r²SCAN predicts that interstitial Ti in 4H-carborundum has a QTAIM charge of the Ti atom with the defect in the +4 charge state of 1.62 e, a QTAIM charge of the Ti atom with the defect in the +3 charge state of 1.44 e, a QTAIM charge of the Ti atom with the defect in the +2 charge state of 1.21 e, a QTAIM charge of the Ti atom with the defect in the +1 charge state of 1.02 e and a QTAIM charge of the Ti atom with the defect in the 0 charge state of 0.89 e.
transition-state theory on r2SCAN+rVV10 predicts that the reaction In(CH3)2* → InCH3* + CH3* (decomposition of an adsorbed fragment; the group's CH3 moves to a surface Ge atom that is bonded to its site, and its In atom bonds to a surface Ge atom that is two bonds from its site) at neighbouring atoms of two dimers in one row (Ge-In(CH3)2 and Ge-CH3) on otherwise uncovered germanium (001) surface with 2×1 periodicity (2.56 nm² cell) (remark: this method missed its lab check on barriers; a lower path may exist; the surface rearranged as it relaxed) has a log10 of the rate constant in s⁻¹ at 300 °C of 6.2, a log10 of the rate constant in s⁻¹ at 400 °C of 7.1 and a log10 of the rate constant in s⁻¹ at 500 °C of 7.8.
HSE predicts that a Ge-on-Hf substitution in ordered Hf0.5Zr0.5O2 in Pc (polar orthorhombic phase, Hf and Zr in alternate (001) planes, charge +1, spin 1/2, about C1 symmetry, nucleus: O with 1 Ge at 1.89 Å, 1 Zr at 2.39 Å and 1 Hf at 2.60 Å, with the most spin) has an atomic p spin population ρ_p (PAW sphere) of 0.583 electrons.
ωB97X-D3(BJ) gives gaseous HfCl(NH2)2 (name: diamidochlorohafnium) a Hf Hirshfeld charge of 0.58 e, a Cl Hirshfeld charge of -0.25 e, a net charge of each amido ligand from Hirshfeld population analysis of -0.16 e, a Hirshfeld spin density on Hf of 0.94, a Hirshfeld spin density on Cl of 0.02 and a Hirshfeld spin population ρ_s of each NH₂ ligand of 0.02.
ωB97X-D3(BJ) gives the pre-reaction complex of the gas-phase insertion InCl3 + SiCl2 → In(SiCl3)Cl2 (singlet) a distance between the In and Cl atoms whose bond is broken in the reaction of 2.47 angstrom, an In-Cl MBO (bond broken on reaction) of 0.54, a r_In–Si (bond formed during the reaction) of 3.43 angstrom, an In-Si Mayer bond order (bond formed by the reaction) of 0.00, a r_Si–Cl (bond formed during the reaction) of 2.36 angstrom and a Si-Cl Mayer bond order (bond formed by the reaction) of 0.67.
r2SCAN with HSE06 band edges gives interstitial Co in zincblende zinc monoselenide in F-43m (remark: a lower state may be missing; such peaks were too low in GaN) a photoluminescence peak energy for radiative recombination of a conduction-band electron with the defect in charge state +2 of 1.43 eV.
DD-PBE0 on HSE06 geometries gives the N-Si pair (N_O–Si_In) in bixbyite diindium trioxide (charge +1, spin 1/2, on the In site with 6 O at a mean 2.19 Å, about C1 symmetry, nucleus: In with 5 O at 2.13 to 2.40 Å and 1 N at 2.14 Å, 2.14 Å from the atom with the most spin) (remark: this charge is never the stable one; the isotropic part lacks core polarization) a ¹¹⁵In isotropic hyperfine constant of -203 MHz and a b(¹¹⁵In) (A∥ = a + 2b) of -4.15 MHz.
PBEsol on rescaled r2SCAN geometries predicts that the V_Ru–F complex in Al3Ru2 in I4/mmm (F next to 5 Al, including the vacancy's formation, F taken from F2 gas, removed Ru referred to the pure element) (remark: not checked against measurements) has a heat of solution without zero-point correction of -0.80 eV and a solution energy including r2SCAN zero-point energy of -0.80 eV.
harmonic transition-state theory on r2SCAN+rVV10//rev-vdW-DF2 predicts that the reaction Ru(dmbd)(CO)3* + O* → Ru(CH3C(CH2)C(CH2)CH2)(CO)3* + OH* on Ru(10-15) (dmbd: 2,3-dimethylbutadiene) (remark: the same calculation in rev-vdW-DF2 missed its lab check on barriers; the barrier may be too low, as DFT didn't follow the whole path; a much lower path may exist) has a common logarithm of the rate constant of the forward reaction in s⁻¹ per site, at 200 °C and unit coverages of -10.8, a common logarithm of the rate constant of the forward reaction in s⁻¹ per site, at 300 °C and unit coverages of -6.7, a common logarithm of the rate constant of the forward reaction in s⁻¹ per site, at 400 °C and unit coverages of -3.8 and a log10 of the site-normalized backward rate constant in s⁻¹ at unit coverages, 300 °C of -14.4.
rev-vdW-DF2//r2SCAN+rVV10 predicts that CO on α-cristobalite SiO2 (101) with 4.9 F per square nanometre (coverage 0.61 per nm², intact) (remark: not checked against measurements) has an adsorption energy (negative if bound) of -0.14 eV.
r2SCAN on HSE06 geometries predicts that Mn on Ga's site in beta-Ga2O3 in C2/m (charge +1, spin 3/2, on the Ga site with 6 O at a mean 2.00 Å, about Cs symmetry, nucleus: O with 2 Ga at 1.87 to 2.00 Å and 1 Mn at 1.88 Å, 1.88 Å from the atom with the most spin, mean of 2 alike) has a ¹⁷O nuclear quadrupole coupling e²Qq/h of 5.61 MHz and an atomic spin population (Voronoi partitioning) of 0.034 electrons.
ωB97M-V//ωB97X-D3(BJ) gives the gas-phase dissociation Mg(O2CH)⁺ → Mg⁺ + O2CH (remark: not checked against measurements) a fragmentation energy at 0 K of 4.36 eV.
HSE06 on r2SCAN geometries gives an O atom (bonded to 2 In and 2 Zn; to 3 In and 1 Zn without the defect; 3.01 Å from the defect) at an O vacancy holding two H (charge 0; as two H on metals; the missing O was bonded to 3 In and 1 Zn; nearest metals In at 2.0 Å, In at 2.2 Å, In at 2.3 Å, Zn at 3.1 Å and Ga at 3.6 Å) in amorphous 2:1:1 indium-gallium-zinc oxide (remark: such values missed their lab check; a learned potential made the glass) a ¹⁷O quadrupole coupling C_Q (eQV_zz/h) of -2.75 MHz.
r2SCAN+rVV10 predicts that single Ru atom on freestanding 1T-PtS2 monolayer with two S vacancies at nearest sites on opposite faces (at the transition state for passing through) has a distortion energy of the sheet of 1.74 eV.
rev-vdW-DF2 gives O_Si in TaSi2(10-12) (Si termination, depth 0.4 Å) (O relaxes off the site) an O height above the topmost atoms of the clean surface of -0.15 angstrom, a shift of O from its lattice site of 1.58 angstrom, a closest oxygen–tantalum contact distance of 1.94 angstrom, a Bader effective charge of O of -1.06 e and a maximum host-atom displacement of 0.16 angstrom.
HSE06-D3(BJ)//r2SCAN+rVV10 predicts that the reaction O-H* + O-GaMe2* → (O)2GaMe* + CH4 (later ligand exchange; following O-H* + GaMe3 → O-GaMe2* + CH4; the grafted Ga is bonded to two O of the surface) on OH-terminated amorphous InGaZnO4 (6.9 OH/nm²) (1.16 nm² cell) (remark: not checked against measurements; one patch of a glass that a learned potential made) has a reaction energy to the separated products at the best site found of 0.37 eV.